First-principles data

r2SCAN gives Ta4Nb2In3C3 [C2/c] an occupation n_5p per In atom of 2.2, an In 5p-band center vs. EF (occupied states) of -3.66 eV, an occupation n_2p per C atom of 3.2 and a C 2p-band center vs. EF (occupied states) of -5.18 eV.
r²SCAN+rVV10 predicts that LiHAt [C2/m] has a hole DOS mass mdh of 5.4 mₑ, an effective valence band density of states (300 K) of 3.1e+20 per cm³ and an energy separation between the two highest valence bands of 0.00 eV.
r2SCAN gives Ag3F8 [P2_1/c] a B/G of 2.33, a longitudinal sound velocity vL of 2.91 km/s, a S-wave velocity VS of 1.52 km/s, an average acoustic velocity of 1.70 km/s, a θD of 212 K and a minimum lattice thermal conductivity κ_min of 0.58 W/m-K.
r²SCAN+U+rVV10 gives C4H12Co2N2O8P2 [P-1] an occupation n_2p per C atom of 2.8, a VBM-referenced center of mass of the occupied C 2p partial DOS of -5.76 eV, an occupation n_3p per P atom of 1.1, a VBM-referenced center of mass of the occupied P 3p partial DOS of -5.47 eV, an occupation n_2p per O atom of 5.1 and a VBM-referenced center of mass of the occupied O 2p partial DOS of -3.32 eV.